1. diamond-cubic Ge (Fd3̄m, cubic), carbon-vacancy complex, at the measured lattice, charge -1, spin 1/2, about Cs symmetry, nucleus: Ge with 4 Ge at 2.45 to 2.46 Å, 5.81 Å from the atom with the most spin: HSE06 (remark: sensitive to the k-mesh; the isotropic part lacks core polarization) germanium-73 hyperfine tensor eigenvalue closest to zero -2.13 MHz, intermediate-magnitude principal value of the ⁷³Ge hyperfine tensor -2.37 MHz, germanium-73 hyperfine interaction along the principal axis of strongest coupling -4.63 MHz